Simulation summary

Formula & Space group & System & Theory & Remark & Result \\
\hline
anatase titanium(IV) oxide & I4$_1$/amd, No. 141 & Ru diffusing interstitially, path: the lowest for long-range travel, charge +4 & DFT (r2SCAN) & a rival form or path lies close; the supercell may bias an open shell's anisotropy; it may have changed its form; not checked against measurements & migration barrier E$_m$ (ε$_{biaxial}$ = -2%, (001) plane) 0.964 eV \\
hydroxylated β-Ga2O3(010), with 5.8 terminal OH and 5.8 bridging OH per nm² & - & reaction O-SnMe3* + H2O → O-SnMe2(OH)* + CH4 (co-reactant's ligand exchange; following O-H* + SnMe4 → O-SnMe3* + CH4; the grafted Sn is bonded to one O of the surface), 1.37 nm² cell & transition-state theory on ωB97M-V//r2SCAN+rVV10 & r2SCAN+rVV10 missed its lab check on barriers & log10 of the gas-surface reaction rate in s⁻¹ per free site at a reactant gas pressure of 1 Torr and 100 °C -7.1; log10 of the gas-surface reaction rate in s⁻¹ per free site at a reactant gas pressure of 1 Torr and 200 °C -5.5; log10 of the gas-surface reaction rate in s⁻¹ per free site at a reactant gas pressure of 1 Torr and 300 °C -4.4; log10 of the gas-surface reaction rate in s⁻¹ per free site at a reactant gas pressure of 1 Torr and 400 °C -3.6; lg(k/s⁻¹), adsorbed state → TS, at 100 °C -6.7; lg(k/s⁻¹), adsorbed state → TS, at 200 °C -2.7 \\